Simulation summary

Q: What does HSE06 give for Gd on Cd's site in CdZn3Se4 (Amm2) (remark: 4f levels left out)?
A: The ε(+1/0) − Ev is 2.01 eV and the Ec − ε(+1/0) is 0.02 eV.

Task: estimate the DD-RSH-CAM result for a Te-on-Zn antisite defect (Te_{Zn}) in Zn₃TeS₂ (Cc, No. 9) (on the 4a site, fractional coordinates 0.04, 0.4, 0.03).
Answer: ε(+2/+1) − Ev 0.72 eV, Ec − ε(+2/+1) 2.37 eV, ε(+1/0) − Ev 1.27 eV, Ec − ε(+1/0) 1.82 eV, ε(0/−1) − Ev 2.03 eV and Ec − ε(0/−1) 1.06 eV